DFT results

Within r2SCAN, orthorhombic Sn₃Zn₂Sr₃ in Cmcm, #63 is found to have a mean Bader basin volume (Sr) of 21.4 Å³, a mean Bader basin volume (Zn) of 22.8 Å³ and a mean Bader basin volume (Sn) of 39.1 Å³. orthorhombic CuNi₁₄Si in Amm2, #38 was studied in r2SCAN, where its mean Bader basin volume (Ni) equals 10.6 Å³, its mean Bader basin volume (Cu) equals 10.2 Å³ and its mean Bader basin volume (Si) equals 11.1 Å³.